Simulation summary

compound	space group	system	theory	remark	result	experimental value
Ni2Ru	C2/m, monoclinic	-	r2SCAN	-	shear modulus 116 GPa; Young modulus 300 GPa	-
τ-manganese aluminum	-	-	r2SCAN	-	width of the photon-energy range with indefinite permittivity 0.00 eV; chroma in the L*a*b* color space 4; CIELAB L* 76; redness (a*) 2; color coordinate b* 4; lowest principal plasma energy 3.29 eV	-
Pt5HgP	P4/mmm	-	a learned potential, at 300 K with vibrations, on a structure that the potential relaxed and DFT didn't	-	finite-temperature volume V at 300 K (MLIP, vibrations included) 15.63 Å³/atom	-
ErNi2P2	I4/mmm, tetragonal	-	r2SCAN+rVV10	4f moments left out	net magnetization 0.00 μB per atom	-
Ca4Zn2N	I4_1/amd, tetragonal	-	r2SCAN	-	rms Fermi velocity 3.69 10⁵ m/s; plasma frequency along the a axis 3.09 eV; plasma frequency along the b axis 3.09 eV; plasma frequency ωp along c 1.04 eV	-
Ba2Sc2O5	Pbam	-	PBE0	-	high-frequency dielectric constant ε∞ 3.84; wavenumber of the lowest optical phonon at the Γ point 71 cm^-1; frequency of the highest optical mode at the Γ point (LO–TO splitting included) 739 cm^-1	-
BiZn2VO6	P-1, triclinic	-	a fit to the RPA's screening (on r2SCAN's bands)	-	inverse screening length μ 1.36 Å⁻¹	-
ZnScGaO4	P4_122, tetragonal	-	r2SCAN+rVV10	-	E_f -2.63 eV/atom	-
CrTi2O5	P-1, triclinic	-	r2SCAN+U	-	net magnetization 0.00 μB per atom	-
ordered Hg0.25Cd0.75Se	P-43m, cubic	-	r2SCAN+rVV10 for the defects, against the other code's G0W0 band edges	-	p-type limit of EF − EV(G0W0) 0.38 eV; E_CBM(G0W0) − EF at the n-type doping limit -0.98 eV	-
Ni2Si3	P63/mmc	(10-10) surface, no spin	r2SCAN	-	surface energy σ 1.60 J/m^2	-
GaAl2N3	Cm	-	r2SCAN	-	LTC in the direction of easiest heat flow at 300 K from the phonon Boltzmann equation at the r2SCAN level 156.20 W/(m·K)	-
CuGa3As2Te2	P-4m2, tetragonal	(001) surface plane	r2SCAN	-	surface energy σ 0.41 J/m^2	-
BaCd4Ge2	P42/mnm	-	r2SCAN	-	density ρ 7.12 g/cm3; formation energy ΔEcp relative to the most competing phases 72 meV per atom; E_coh 2.25 eV/atom; Fermi-level density of states 0.35 per eV per atom	-
Sr2Pd3Bi5	Ibam	-	r2SCAN+rVV10	-	calculated band gap 0.00 eV	-
LiGdSb2	P4/nmm	-	r2SCAN	-	mean atomic volume 24.9 Å³/atom	-
rock-salt LiCl	Fm-3m	temperature: 900, bands: hse06, doping: 21	Boltzmann transport at a constant relaxation time (r2SCAN's bands fitted to HSE06's, with spin-orbit coupling)	-	p-type Seebeck coefficient S (CRTA, p = 10²¹ cm⁻³, T = 900 K) 294 uV/K; hole conductivity effective mass at p = 10²¹ cm⁻³ and 900 K 2.07 m₀; hole complexity factor at 900 K and p = 10²¹ cm⁻³ 6.2; power factor S²σ at optimal hole doping at 900 K for a relaxation time of 10 fs 117.4 μW/(cm K²); p-type PF_max (best axis, 900 K, τ = 10 fs) 117.4 μW/(cm K²); ratio of the maximum p-type power factor along the best axis to the worst-axis power factor at the same carrier concentration and 900 K 1.0	-
Tm3Os	Pnma, orthorhombic	-	PBEsol	-	intrinsic resistivity at 300 K 101.3 uOhm cm	-
ScVO3	Ibca	-	r2SCAN	-	shear modulus 86 GPa; Young modulus 226 GPa	-
Th6Sn2As	P-62m, hexagonal	-	Meep, on r2SCAN	-	extinction ratio of the wire grid at 365 nm 25.0 dB; wire grid polarizer transmission (365 nm) 65 %	-
ordered Ga0.2Al0.8Sb	R3m, rhombohedral	temperature: 300	r2SCAN	-	c-axis lattice thermal conductivity at 300 K from the Boltzmann transport equation with r2SCAN 28.82 W/(m·K)	-
PbY2Te4	C2/m, monoclinic	-	r2SCAN+rVV10	-	shear modulus 18 GPa; Young modulus 46 GPa	-
PdCrSbO6	P42nm	-	r2SCAN+U	-	K0 223 GPa	-
rucklidgeite (PbBi2Te4)	R-3m	-	r2SCAN+rVV10	-	E_f -0.33 eV/atom	formation enthalpy -168.5 kJ/mol (298 K)